Computed values

According to PBEsol, monoclinic La₂OS₂ (P2₁/c) has a mean distance from S to its 4 nearest neighbours of 2.927 Å.

According to r2SCAN, Cd3STe2 (Cm) has a mean distance from S to its 4 nearest neighbours of 2.608 Å.

According to PBEsol, CdHgZn2S4 (Pm) has a mean distance from S to its 4 nearest neighbours of 2.430 Å.

According to r2SCAN, monoclinic Cd₃TeSSe (Cm) has a mean distance from S to its 4 nearest neighbours of 2.580 Å and a mean distance from Te to its 4 nearest neighbours of 2.812 Å.

According to PBEsol, orthorhombic Y₄S₃O₃ (Pnc2) has a mean distance from S to its 4 nearest neighbours of 2.712 Å.

At the PBEsol level, Li2Ga2SeS3 (Cm) shows a mean distance from S to its 4 nearest neighbours of 2.386 Å and a mean distance from Se to its 4 nearest neighbours of 2.362 Å.

At the PBEsol level, monoclinic ordered ZnTe₀.₂₅S₀.₅Se₀.₂₅ (Pm) shows a mean distance from S to its 4 nearest neighbours of 2.371 Å and a mean distance from Te to its 4 nearest neighbours of 2.552 Å.

According to PBE, Cd2HgZn2SeS4 (Cm) has a mean distance from S to its 4 nearest neighbours of 2.511 Å and a mean distance from Se to its 4 nearest neighbours of 2.537 Å.

According to PBE, Hg4Zn4SeS3Te4 (Pm) has a mean distance from S to its 4 nearest neighbours of 2.512 Å and a mean distance from Se to its 4 nearest neighbours of 2.626 Å.